DFT results

tetragonal Na-Pb compound NaPb (P4/mmm); RPBE; electronic density of states near the Fermi level (within about 0.2 eV) 0.515 states/eV per atom; average band velocity magnitude at EF 9.725 10⁵ m/s
rhombohedral Zr3O (zirconium oxide) (R-3c), under uniaxial strain of +1.5% in the [0001] direction; DFT-PBE (remark: doubtful); electronic density of states near the Fermi level (within about 0.2 eV) 0.442 states/eV per atom
cubic Au-Ag-Sn compound Au2AgSn (Fm-3m); DFT-PBEsol; electronic density of states near the Fermi level (within about 0.2 eV) 0.235 states/eV per atom; average band velocity magnitude at EF 9.464 10⁵ m/s
Ti2TaVSi4 (Pmmm), -1.2% uniaxial strain along [100]; DFT-PBEsol; electronic density of states near the Fermi level (within about 0.2 eV) 0.575 states/eV per atom; total energy per atom referenced to zero strain 0.973 meV atom⁻¹; longitudinal stress in uniaxial tension (+) or compression (−) -1.688 GPa
CsCl-type MgAg, at 6 gigapascals; vdW-DF-C09; electronic density of states near the Fermi level (within about 0.2 eV) 0.260 states/eV per atom; average band velocity magnitude at EF 13.61 10⁵ m/s
WC-type NbN, (0001) plane strained biaxially by -4.5%, remaining dimensions unchanged; DFT-PBE; electronic density of states near the Fermi level (within about 0.2 eV) 0.099 states/eV per atom; total energy per atom referenced to zero strain 121.1 meV atom⁻¹; avg. in-plane stress (+ = tension) -43.04 GPa
NiAs-type MoN; DFT-PBE; electronic density of states near the Fermi level (within about 0.2 eV) 0.478 states/eV per atom; average band velocity magnitude at EF 6.828 10⁵ m/s
hexagonal TaReS2Se2 (P-6m2); WC; electronic density of states near the Fermi level (within about 0.2 eV) 0.749 states/eV per atom